Calculated properties

Crystal & Symmetry & Method & Result \\
\hline
Mg2Ti2CO3 & R-3m & r2SCAN & magnetic moment per atom 0.00 μ_B/atom \\
TiGeTe₄ & Cmc2₁, No. 36 & r2SCAN+rVV10 & lightest in-plane hole effective mass 0.39 m_0; in-plane hole effective mass anisotropy (max/min) 2.2 \\
LiHgB₃O₆ & C2/m, No. 12 & HSE06 & ΔH_f -2.08 eV per atom \\
zircon-type ScPO4 & I41/amd & HSE06 & static dielectric constant 10.9 \\